DFT results

* Zn5Ni3 [P4/mmm, tetragonal]: DFT-r2SCAN volume 12.1 Å³ per atom
* PdK2H4 [I4/mmm, tetragonal]: DFT-r2SCAN volume 18.5 Å³ per atom
* B2 BeTi: DFT-r2SCAN volume 12.6 Å³ per atom
* Pd2BiI2 [R3m, rhombohedral]: DFT-PBE volume 29.7 Å³ per atom
* Tc3Ru [Pm-3m]: DFT-r2SCAN volume 14.1 Å³ per atom
* RhCePN [P4/nmm, tetragonal]: DFT-r2SCAN volume 16.4 Å³ per atom
* ZnNa2SiSe4 [Pc, monoclinic]: r2SCAN+rVV10 volume 24.5 Å³ per atom
* TcMo [Pm-3m, cubic]: DFT-r2SCAN volume 15.0 Å³ per atom
* GaLuCe6 [Fm-3m, cubic]: DFT-PBEsol volume 24.3 Å³ per atom
* MgAl2Te2S2 [R-3m]: r2SCAN+rVV10 volume 26.1 Å³ per atom
* CsBrF4 [I4/mcm]: DFT-HSE06 volume 23.3 Å³ per atom
* Li3YBi2 [P-3m1]: r2SCAN+rVV10 volume 22.4 Å³ per atom